Within DFT-LDA, TaCrMo₄ (#10) is found to have a density of electronic states g(E) within roughly 0.4 eV on either side of the Fermi level of 0.611 states/eV per atom.
Sc substituting for Ti (site 2 of 2) in Ti2WMoC3 (P1) (1 in 8) was studied in BEEF-vdW, where its density of electronic states g(E) within roughly 0.4 eV on either side of the Fermi level equals 0.388 states/eV per atom.
A substitutional Cd impurity at the In site in MgSc₂In (#63) (1/12 substitution) was studied in GGA-PBEsol, where its density of electronic states g(E) within roughly 0.4 eV on either side of the Fermi level equals 0.815 states/eV per atom.
Within rVV10, MnFeBr4 (R-3m) is found to have a density of electronic states g(E) within roughly 0.4 eV on either side of the Fermi level of 0.451 states/eV per atom, a spin polarization ratio near the Fermi energy of -90.17 % and a largest on-site spin moment of 4.512 μ_B.
Within GGA-PBEsol, Sc8PdCu2 (C2/m) is found to have a density of electronic states g(E) within roughly 0.4 eV on either side of the Fermi level of 0.982 states/eV per atom.
Within GGA-PBEsol, a substitutional Ca impurity at the Nb site in A15 Nb₃Au (1/24 substitution) is found to have a density of electronic states g(E) within roughly 0.4 eV on either side of the Fermi level of 1.078 states/eV per atom.
Within GGA-PBEsol, a substitutional O impurity at the C site in Nb₄ZnAlC₂ (#187) (1/8 substitution) is found to have a density of electronic states g(E) within roughly 0.4 eV on either side of the Fermi level of 0.462 states/eV per atom.
A neutral vacancy on the In sublattice in Mg₄Ag₃In (#123) (64-atom simulation cell) was studied in r²SCAN+SOC, where its density of electronic states g(E) within roughly 0.4 eV on either side of the Fermi level equals 0.257 states/eV per atom.
A substitutional W impurity at the vanadium site in V₂MoIr (#225) (1/16 substitution) was studied in r²SCAN+SOC, where its density of electronic states g(E) within roughly 0.4 eV on either side of the Fermi level equals 1.107 states/eV per atom.
Within GGA-PBEsol, a neutral Bi interstitial in Y6PdBi2 (P31m) (27-atom cell) (remark: doubtful: a label or description may not fit the structure that was computed) is found to have a density of electronic states g(E) within roughly 0.4 eV on either side of the Fermi level of 1.090 states/eV per atom.
Within r²SCAN+SOC, the neutral C interstitial in Nb₅Mo₄Al (#123) (40-atom simulation cell) is found to have a density of electronic states g(E) within roughly 0.4 eV on either side of the Fermi level of 0.648 states/eV per atom.
Within HSE, a neutral Pd-on-Ge antisite in La3PdSn3Ge2 (P31m) (27-atom cell) is found to have a density of electronic states g(E) within roughly 0.4 eV on either side of the Fermi level of 0.419 states/eV per atom.
Within GGA-PBEsol, Co₄Hf₂Si₃Ge (#38) (remark: doubtful: it relaxed to a cell whose proportions differ from the given one's by over 8%) is found to have a density of electronic states g(E) within roughly 0.4 eV on either side of the Fermi level of 0.583 states/eV per atom and a ΔE_mix vs. I4/mmm Co₂HfSi₂ and I4/mmm Co₂HfGe₂ of 0.724 meV atom⁻¹.
Pb substituting for La in La2CuO4 (Cmce) (1 in 8) was studied in DFT-LDA, where its density of electronic states g(E) within roughly 0.4 eV on either side of the Fermi level equals 0.173 states/eV per atom.
Within HSE12, Zr₂TiGa₂ (#12) is found to have a density of electronic states g(E) within roughly 0.4 eV on either side of the Fermi level of 0.539 states/eV per atom.
A neutral vacancy on the La sublattice in LaFeSi₃ (#107) (25-atom simulation cell) was studied in v2-sregTM (remark: doubtful: the average over energy may be far from the value at the Fermi level itself, and can even change the other way), where its density of electronic states g(E) within roughly 0.4 eV on either side of the Fermi level equals 0.574 states/eV per atom.